Calculated properties

formula  space group  system  functional  result
CsScMnI6  P312  -  B1WC  net magnetization 0.56 Bohr magnetons per atom
RhBiSe  P213  at 6 GPa  revTPSS  atomic volume 19.9 Å^3/atom
Mn5Al6  Immm  -  r²SCAN  near-Fermi-level density of states (DOS, window half-width ≈ 0.4 eV) 0.463 states/eV per atom; near-E_F spin polarization -32.65 %; shear modulus (VRH average) 76.05 GPa; VRH-averaged elastic modulus E 182.0 GPa; maximum atom-resolved spin moment 3.156 μ_B; polycrystalline Poisson's ratio ν (Hill average) 0.197
NbRuIrCu  Pmmm  -  vdW-DF  calculated E_g 0.00 eV